The reaction O-H* + MoOF4 → O-MoF4(OH)* on a-HfO2 with an OH site density of 6.7 sites/nm² (cell footprint 1.19 nm²) was studied in r²SCAN+rVV10 (remark: one patch of a glass that a learned potential made; other bonds change too; the saddle may be that of another motion), where its dTS(H–O) of the bond formed in the reaction equals 0.96 Å, its dTS(Mo–O) of the bond formed in the reaction equals 1.76 Å, its dTS(O–H) of the bond cleaved in the reaction equals 3.05 Å and its lower bound on the imaginary frequency along the reaction coordinate at the transition state equals 209 cm⁻¹.
Within r²SCAN+rVV10, the reaction BuCCH → C6H9* + H* (by C-H scission, opening one of the surface's Si-O bonds; BuCCH = 1-hexyne) on a-SiO2 with an OH site density of 4.1 sites/nm² (cell footprint 1.45 nm²) (remark: one patch of a glass that a learned potential made; the slab has a lower form) is found to have a dTS(H–O) of the bond formed in the reaction of 1.33 Å, a dTS(C–Si) of the bond formed in the reaction of 1.94 Å, a dTS(C–H) of the bond cleaved in the reaction of 1.26 Å, a dTS(O–Si) of the bond cleaved in the reaction of 1.90 Å and a lower bound on the imaginary frequency along the reaction coordinate at the transition state of 933 cm⁻¹.
Within r²SCAN+rVV10, the reaction O-H* + Ru(acac)3 → O-Ru(acac)2* + Hacac (Ru(acac)3 = tris(acetylacetonato)ruthenium) on β-phase Si3N4(0001) covered by 6.0 OH and 6.0 NH per nm² (cell footprint 1.50 nm²) (remark: the saddle covers only part of the step; the slab has a lower form) is found to have a dTS(H–O) of the bond formed in the reaction of 1.55 Å, a dTS(Ru–O) of the bond formed in the reaction of 2.60 Å, a dTS(O–H) of the bond cleaved in the reaction of 0.99 Å, a shorter of the two scissile ruthenium–oxygen bond distances at the transition state of 2.07 Å, a ruthenium–oxygen distance in the transition state for the longer of the two such bonds broken in the reaction of 2.50 Å and a lower bound on the imaginary frequency along the reaction coordinate at the transition state of 76 cm⁻¹.